Calculated properties

At the r2SCAN level, Hf<sub>Sc</sub><sup>0</sup> in CaHf<sub>2</sub>N<sub>4</sub>Sc (Imma) (32-atom cell, from the pure elements) shows an energy of formation of 0.69 eV. At the PBEsol level, a neutral Sc vacancy (site 3 of 3) in Sc5SbTe5 (P-1) (33-atom cell, from the pure elements) shows an energy of formation of 1.82 eV. According to PBEsol, Vac<sub>N</sub><sup>0</sup> (site 1 of 3) in Al<sub>5</sub>As<sub>3</sub>BN<sub>3</sub> (P3m1) (48-atom cell, from the pure elements) has an energy of formation of 3.20 eV. At the r2SCAN level, Se<sub>Te</sub><sup>0</sup> (site 1 of 4) in Cd<sub>7</sub>MgSe<sub>4</sub>Te<sub>4</sub> (P3m1) (48-atom cell, from the pure elements) shows an energy of formation of -0.43 eV. At the PBEsol level, Sc<sub>Te</sub><sup>0</sup> (site 2 of 2) in S<sub>2</sub>Sc<sub>6</sub>SeTe<sub>3</sub> (C2/m) (36-atom cell, from the pure elements) shows an energy of formation of 4.42 eV. According to MACE-MPA-0 (machine-learned potential), Vac<sub>C</sub><sup>0</sup> (next to 2 Ta and 4 Ti) in C<sub>4</sub>TaTi<sub>3</sub> (Cmmm) (32-atom cell, from the pure elements) has an energy of formation of 0.84 eV. According to optB88-vdW, Vac<sub>Ga</sub><sup>0</sup> in Ga<sub>2</sub>MnRh<sub>3</sub> (P-3m1) (36-atom cell, from the pure elements) (remark: doubtful: it includes the strain energy of another functional's geometry) has an energy of formation of 2.49 eV. According to HSE06, Vac<sub>Sn</sub><sup>0</sup> in Ag<sub>2</sub>SbSnTe<sub>4</sub> (P2/m) (32-atom cell, from the pure elements) (remark: doubtful: it includes the strain energy of another functional's geometry) has an energy of formation of 1.43 eV. According to PET-OMAD-S+D3(BJ) (machine-learned potential), Vac<sub>Se</sub><sup>0</sup> (site 3 of 6) in HgSe<sub>6</sub>Zn<sub>5</sub> (P1) (24-atom cell, from the pure elements) has an energy of formation of 1.67 eV. According to PBEsol, Li<sub>i</sub><sup>0</sup> in AsGaIn<sub>2</sub>P<sub>2</sub> (I-4m2) (30-atom cell, from the pure elements) has an energy of formation of 0.01 eV. At the SevenNet-l3i5 (machine-learned potential) level, Vac<sub>Ni</sub><sup>0</sup> (5-fold site) in Ga<sub>4</sub>Ni<sub>3</sub>Y<sub>2</sub>Zn (P-4m2) (30-atom cell, from the pure elements) shows an energy of formation of 0.79 eV. According to mBEEF, Cu<sub>i</sub><sup>0</sup> in TiSiO<sub>4</sub> (titanium orthosilicate) (P6<sub>3</sub>mc) (36-atom cell, from the pure elements) (remark: doubtful: it includes the strain energy of another functional's geometry) has an energy of formation of 3.21 eV.